ferroelectric LiNbO3 (R3c), Rh on Li's site | r2SCAN (remark: the spin is unsure) | local moment on the Rh atom (charge +5, in its PAW sphere) 1.35 μB | local moment on the Rh atom (charge +4, in its PAW sphere) 1.12 μB | local moment on the Rh atom (charge +3, in its PAW sphere) 0.66 μB | local moment on the Rh atom (charge 0, in its PAW sphere) 1.54 μB